* monoclinic VSnS4 (space group C2/m), two-dimensional crystal, 1 ML: LDA density of states within about 0.2 eV of the Fermi level 0.399 states/eV per atom, spin polarisation near the Fermi level 57.52 %, largest spin moment on one atom 0.834 μB
* SrLa5Au6 (space group C2/m), Ga substituting for Au (next to 6 Au, 6 La and 2 Sr), 1 in 18: HSE06 density of states within about 0.4 eV of the Fermi level 0.588 states/eV per atom
* W2MoSiC4 (space group P3m1): r2SCAN lattice constant a 3.128 Å, lattice constant c 11.44 Å
* MnFe5Co2 (space group Cmm2), (010) surface, 3.9 Å film: r2SCAN (remark: doubtful) surface energy 2.3 J/m2
* tetragonal RhCu4Zn5 (space group P4/mmm): vdW-DF-cx (remark: doubtful: it includes the strain energy of another functional's geometry) formation energy -0.2 eV/atom
* monoclinic FePtCo2Mn8 (space group Pm): PBEsol (remark: doubtful) magnetic moment 0.0 μB/atom
* rhombohedral SrNiH6 (space group R-3m): PBEsol computed smallest direct gap 2.305 eV
* orthorhombic Sc5Bi (space group Cmmm): PBEsol formation energy -0.3 eV/atom
* triclinic Sr3PtSn3 (space group P-1), Sb substituting for Sn (SbSn) (next to 1 Pt and 1 Sn), 1 out of 12: PBEsol density of states within about 0.4 eV of the Fermi level 0.439 states/eV per atom
* Cd7SnS2Se6 (space group P1), neutral Se-on-S antisite (next to 6 Cd), 32-atom cell, from the pure elements: LDA (remark: doubtful: it includes the strain energy of another functional's geometry) formation energy 0.2 eV
* rhombohedral Zr3CN (space group R3m), neutral C vacancy (VC), simulation box of 35 atoms: r2SCAN mean outward shift of the defect site's first shell of neighbours 0.077 Å, largest shift of a host atom 0.088 Å
* BaRuO4 (space group I41/a): PBEsol (remark: not the ground state) largest spin moment on one atom 1.061 μB
* orthorhombic Ca2CdSb2 (space group Pnma): SevenNet-0 (machine-learned potential) formation energy -0.8 eV/atom
* monoclinic Ni5AuAgIn5 (space group Cm), Pt substituting for Ni (PtNi) (site 1 of 3), 1 out of 15: TM (remark: doubtful: it includes the strain energy of another functional's geometry) substitution energy -0.5 eV
* Co2Pt (space group C2/m), (100) surface, 11.6 Å film: HSE06 magnetic moment 1.6 μB/atom
* orthorhombic Ni5Ga6 (space group Immm), (001) facet, 5.9-Å-thick slab: r2SCAN computed band gap 0.0 eV
* monoclinic K2Cd3SnP4 (space group Cm), (010) facet, 4.3-Å-thick slab: BEEF-vdW computed smallest direct gap 0.914 eV
* rhombohedral IrNi3GeSi3 (space group R3): r2SCAN+rVV10 density of states within about 0.4 eV of the Fermi level 0.307 states/eV per atom
* 1T'-tantalum(IV) telluride: rVV10 density of states within about 0.4 eV of the Fermi level 0.422 states/eV per atom, shear modulus (Hill average) 24.44 GPa, Young's modulus (Hill average) 61.33 GPa, Poisson's ratio (Hill average) 0.255
* orthorhombic CdSiAsP (space group I2_12_12_1), neutral antisite As on the P sublattice (AsP), simulation box of 32 atoms: HSE06 computed widest gap near the Fermi level 1.839 eV, computed gap between filled and empty levels 1.839 eV
* monoclinic SrCaSiO4 (strontium calcium orthosilicate) (space group P2_1/m), neutral Li in an interstitial position (Li_i), 28-atom cell, chemical potentials of the pure elements: AM05 (remark: doubtful: it includes the strain energy of another functional's geometry) formation energy 1.4 eV
* tetragonal Cs2ThBrI5 (space group I4mm), Ra substituting for Cs (RaCs), 1 out of 8: r2SCAN substitution energy 0.9 eV
* rhombohedral Co3Ga4 (space group R-3m), (0001) facet, 6.4-Å-thick slab: r2SCAN surface energy 1.6 J/m2
* monoclinic SrCa5S6 (space group C2/m): r2SCAN+D3(BJ)-ATM (remark: doubtful) electron effective mass 0.42 m_e
* elpasolite-type K2LiFeF6 (space group Fm-3m), neutral native F interstitial (F_i), simulation box of 30 atoms: r2SCAN largest shift of a host atom 1.060 Å
* monoclinic Sr4MgZnSb3As (space group Cm): PBEsol electron effective mass 0.28 m_e
* L12 CrPt3 (space group Pm-3m), Rh substituting for Cr (RhCr), 1 out of 8: OFR2 (remark: doubtful: it includes the strain energy of another functional's geometry) substitution energy 1.3 eV
* tetragonal Al3PAs2 (space group I-4m2), Ge substituting for Al (GeAl) (next to 2 As and 2 P), 1 out of 15: PBEsol substitution energy 1.8 eV
* monoclinic Cd4HgSeTe4 (space group Cm), (010) facet, 9.1-Å-thick slab: r2SCAN surface energy 0.2 J/m2
* hexagonal Y2Ni3Cu (space group P6_3/mmc), (10-10) facet, 13.2-Å-thick slab: PBEsol surface energy 1.5 J/m2
* CsIBr2 (space group R-3m): HSE06 electron effective mass 0.77 m_e
* hexagonal LaPdCd (space group P-62m), (10-10) facet, 6.6-Å-thick slab: MGGAC work function 2.9 eV